Simulation summary

Compound & Symmetry & System & Theory & Remark & Result \\
\hline
Zr_i in amorphous W$_2$C & - & relaxed from the largest voids, site-averaged & r²SCAN & this method missed its lab check; a learned potential made the glass; a lower path may be missing; an estimate, as the glass settled further at some sites; other atoms move most in some hops; single hops understate the barrier to diffusion & saddle-point solution energy of the lowest-barrier hop vs. bulk Zr 2.72 eV \\
p(2×2) asymmetric-dimer phase of clean Si$_{0.5}$Ge$_{0.5}$(100) & - & Br atom (bonded to Si of the surface) of reacted HBr (split into Br (on Si) and H (on Ge)), at a coverage of 0.82/nm² & r2SCAN ΔSCF on r2SCAN+rVV10 geometries & its lab check passed, but had no case like this; one random arrangement of the alloy; other products may be lower & BE(Br 3d5/2) relative to E$_{vac}$ of the surface prior to adsorption (single-line experimental calibration) 74.05 eV \\
clean (0001) surface of ruthenium & - & band of the C-H stretch of CH bonded to two C, Pt and Ru (4 modes per cell) at the reacting site after the step Pt(MeCp)Me3 → C9H15Pt* + H* (Pt(MeCp)Me3 dissociates at a C-H bond of the ring's methyl), 1.0 nm² supercell & PBEsol & not checked against measurements; the product may have lower forms & integrated IR absorption intensity per cell, polarised along the surface normal 0.4 km/mol \\
ZB GaAs & - & Sn–As complex (SnGa–AsGa), charge 0, spin 1/2, about Cs symmetry, nucleus: As with 3 Ga at 2.44 to 2.45 Å and 1 As at 2.51 Å, 2.51 Å from the atom with the most spin & r2SCAN on HSE06 geometries & the isotropic part lacks core polarization; in a test radical the isotropic part was over 25% off the all-electron value & ⁷⁵As isotropic hfcc 96.3 MHz; axial component T of the As-75 hyperfine tensor (A∥ = a$_{iso}$ + 2T) 31.5 MHz \\
PH$_3$ on the (001) face of fluorinated monoclinic ZrO$_2$ with 7.5 bridging F/nm² & - & adsorbed without dissociation, 0.93/nm² & ωB97M-V//r2SCAN+rVV10 & not checked against measurements & adsorption energy E$_{ads}$ (negative = exothermic) -0.79 eV \\
bare monoclinic HfO2(-111) & - & S atom (bonded to 2 C, and to Hf of the surface) of intact adsorbed thiophene, coverage 0.76 per nm² & HSE06 ΔSCF on r2SCAN+rVV10 geometries & its lab check passed, but had no case like this & BE(S 2p3/2) relative to E$_{vac}$ of the surface prior to adsorption (single-line experimental calibration) 169.76 eV \\
hydroxylated β-Ga2O3(010), with 5.8 terminal OH and 5.8 bridging OH per nm² & - & surface O atom (bonded to H, and to O of the adsorbate; 0.2 Å above the adsorbate-free surface's top heavy atom) beside reacted atomic O (turned into HO2 (with OH from the slab, on Ga)), coverage 0.73 per nm² & HSE06 ΔSCF on r2SCAN+rVV10 geometries & its lab check passed, but had no case like this; other products may be lower; less sure, as electrons probably drifted into a level that the hole pulls down & BE(O 1s) relative to E$_{vac}$ of the surface prior to adsorption (single-line experimental calibration) 538.91 eV; binding energy offset of the oxygen 1s photoemission peak from the substrate's own peak 3.15 eV \\
α-quartz SiO$_2$ & P3$_2$21 & K–C complex ($\mathrm{K_{i}}$–$\mathrm{C_{O}}$), charge state -1 & r²SCAN & - & Bader partial charge q on one oxygen atom lying 3.7 Å from the defect center -1.61 e; Bader partial charge q on one silicon atom lying 4.2 Å from the defect center 3.23 e; Bader partial charge q on one oxygen atom lying 4.2 Å from the defect center -1.62 e; Bader partial charge q on one silicon atom lying 4.4 Å from the defect center 3.11 e; Bader partial charge q on one silicon atom lying 4.5 Å from the defect center 3.11 e; Bader partial charge q on one oxygen atom lying 4.7 Å from the defect center -1.60 e \\
NiN adsorbed on the (10$\bar{1}$1) facet of Ni$_2$Al$_3$ with Al as the terminating layer & - & - & rev-vdW-DF2 & - & shortest Ni-Al distance (adsorbate Ni, surface Al) 2.30 Å; shortest N-Al distance (adsorbate N, surface Al) 1.88 Å; intra-adsorbate Ni–N bond length 1.81 Å \\
O-deficient site (V_O) with 2 H added, close to the a-ZrO$_2$/a-Al$_2$O$_3$ interface & - & at a depth of 0.1 Å in amorphous Al$_2$O$_3$ from interface 1 & TASK & one site in one model; one charge is only metastable; the glass itself may hold the carrier; the passivant doesn't stay bonded at the defect; includes a wider rearrangement of the stack; the same calculation in HSE06 missed its lab check & (+4/+3) charge transition level above the a-ZrO$_2$ VBM 5.48 eV \\
Si adatom on Zr(0001) & - & - & transition-state theory on RPBE with PBEsol's prefactor & the same calculation in r2SCAN+rVV10 missed its lab check on barriers; the program warned about an electronic state; the slab's magnetism may be an artefact & hopping rate per path in the easiest direction at 25 °C 9.5e+10 s⁻¹; hopping rate per path in the easiest direction at 100 °C 2.2e+11 s⁻¹ \\
single In atom adsorbed at a close-packed step of Nb(110) & - & - & PBEsol & the same calculation in r2SCAN+rVV10 missed its lab check on metal adatoms & step-foot adsorption energy, E$_{ads}$ = E(slab+atom) − E(slab) − E(atom) -3.859 eV \\
a-InGaZnO$_4$ with 6.9 surface OH sites per nm² & - & band of the antisymmetric deformation of SiH3 bonded to O (the lower in wavenumber of 2 such; one mode per cell) at the reacting site after the step O-H* + SiH3(NiPr2) → O-SiH3* + HNiPr2, 1.2 nm² supercell & r2SCAN+rVV10 & such values missed their lab check in r2SCAN+rVV10; one small patch, and a learned potential made the glass; the product may have lower forms & harmonic frequency ω 934 cm⁻¹; harmonic wavenumber after deuteration (H → D) 678 cm⁻¹ \\
non-crystalline In–Ga–Zn oxide with [In]:[Ga]:[Zn] = 2:1:2 & - & O atom (bonded to 1 In and 2 Ga; 3.32 Å from the defect) at an O vacancy (charge +2; the missing O was bonded to 2 In, 1 Ga and 1 Zn; nearest metals Ga at 1.6 Å, Zn at 1.9 Å, In at 2.5 Å, In at 2.7 Å and In at 3.3 Å) & HSE06 on r2SCAN geometries & such values missed their lab check; a learned potential made the glass; includes a lasting rearrangement of the glass & ¹⁷O quadrupolar coupling constant C_Q 5.76 MHz \\
aqueous oxidation of the Ge-H bond of GeH$_2$(SiH$_3$)-H (a SiGe cluster model) by H$_2$O$_2$ with F⁻ & - & microsolvated by 3 additional waters, 1 M etchant with its components preassociated, oxidation in a single step & ωB97M-V/SMD//B3LYP-D4 & this method missed its lab check; the change with temperature is unreliable; B3LYP-D4 and ωB97M-V disagree, so the saddle may be misplaced; probably too high, as this functional overestimates saddles with a long O-O bond; ωB97M-V's barriers for Ge and SiGe are far above those from measured etch rates & largest free energy barrier at 80 °C measured from the reactants or any preceding minimum 172.3 kJ mol⁻¹; log₁₀(k$_{TST}$/s⁻¹) per bond (80 °C, [preassociated etchant] = 1 M) -12.6 \\
(2×1)-reconstructed Si(100) surface with each dimer atom capped by one F & - & N atom (in C6H18N3Sn; bonded to 2 C and Sn; one of 3 alike) of reacted Sn(NMe2)4 (split into C6H18FN3Sn (with F from the slab, with no bond to the surface) and C2H6N (on Si)), at a coverage of 0.85/nm² & r2SCAN ΔSCF on r2SCAN+rVV10 geometries & not checked against measurements; other products may be lower & N 1s BE shift vs. N bonded to 2 C and Sn in Sn(NMe2)4(g) 0.65 eV; initial-state N 1s binding-energy shift vs. N bound to 2 C and Sn in gas-phase TDMASn 1.75 eV; ΔE$_{FS}$(N 1s) relative to N bonded to 2 C and Sn in gaseous Sn(NMe2)4 -1.10 eV \\
clean (111) surface of rhodium & - & surface Rh atom (bonded to 9 Rh, and to Cl and Mo of the adsorbate; 0.1 Å above the adsorbate-free surface's top heavy atom) beside reacted MoOCl4 (split into Cl2MoO (on Rh) and 2 × Cl (on Rh)), at a coverage of 1.01/nm² & r2SCAN on r2SCAN+rVV10 geometries & other products may be lower & Bader charge on Rh in the ground state -0.03 e; Bader charge of Rh with the core hole (hole charge included) -0.13 e \\
vitreous TiSi$_2$O$_6$ & - & one Ar atom & r2SCAN+rVV10 & not checked against measurements; a learned potential made the glass & gas permeation barrier, taken as the maximum insertion energy along the easiest path through the glass with respect to the free gas (median of 5 supercells) 1.30 eV; permeation barrier including zero-point energy, from the gas phase to the top of the easiest path through the glass (median over 5 cells) 1.33 eV \\
bare TiO$_2$(110) in the rutile structure & - & ordered monolayer of the phosphonic acid C11H25O4P (R-PO(OH)2 → RPO3H* + H*, R = 11-hydroxyundecyl, H* on a surface anion), 5.23 molecules/nm², 2 per cell & optB88-vdW on rev-vdW-DF2 geometries & this kind of calculation missed its lab check; sensitive to the slab's thickness; such changes were mostly too negative; not every molecule is bonded to the surface; protons moved, so the layer isn't quite the equation's product & work function shift ΔΦ on coating (vacuum-level step, excluding band bending) -0.23 eV \\
non-crystalline Ga-Zn oxide of metal composition Ga:Zn = 5:1 & - & Ga atom (bonded to 4 O; to 5 O without the defect; 3.90 Å from the defect) at an O vacancy with one H 2.1 Å away (charge -1; as H on metal; the missing O was bonded to 3 Ga; the metals nearest to the vacant site are Ga at 1.5 Å, Ga at 1.6 Å, Ga at 2.1 Å, Ga at 3.2 Å and Zn at 3.3 Å) & r²SCAN & such values missed their lab check; a learned potential made the glass; metals trap two of the electrons; the sign means little, as η is near 1 & ⁷¹Ga quadrupole coupling C_Q (eQV_zz/h) -18.4 MHz; EFG asymmetry parameter η 0.95 \\
pristine NiSi(010) in the Pnma setting with b as the smallest lattice parameter & - & N atom (bonded to 2 C and Zr; one of 2 alike) of intact adsorbed Zr(NEtMe)4, at a coverage of 0.44/nm² & r2SCAN ΔSCF on r2SCAN+rVV10 geometries & its lab check passed, but had no case like this; the thin slab distorts; the surface is metastable, as it has a lower form; partly dissociated, with a bond stretched by over 18% & N 1s binding energy (referenced to the Fermi level, calibrated to one measured line) 397.95 eV \\
the reaction cod* + O* → cyclo[CH2CH2CHCHCH2CHCHCH]* + OH* on Ir(100) & - & cod: 1,5-cyclooctadiene & harmonic transition-state theory on RPBE//rev-vdW-DF2 & - & log10 of the forward reaction rate per site in s⁻¹ at unit coverages and 200 °C 2.2; log10 of the forward reaction rate per site in s⁻¹ at unit coverages and 300 °C 4.0; log10 of the forward reaction rate per site in s⁻¹ at unit coverages and 400 °C 5.3; lg(k$_{rev}$/s⁻¹) at 300 °C, site-normalised, unit coverages -1.1 \\
Ga3AlP4 & P-43m & Ir on Ga's site, an ordered alloy & HSE06 & a charge may not be stable & highest thermodynamically stable charge state 2 e; lowest stable charge state q -2 e \\
C & Fd-3m & Mg on C's site next to S on C's site, charge -2, atom: C with 2 C at 1.42 Å, 1 Mg at 1.81 Å and 1 S at 1.83 Å, 1.8 Å from the defect & HSE06 ΔSCF on r2SCAN geometries & such values missed their lab check; one k-point can split like atoms by about 0.3 eV & C 1s core-electron binding energy shift (ΔCEBE) relative to the pristine lattice -6.42 eV \\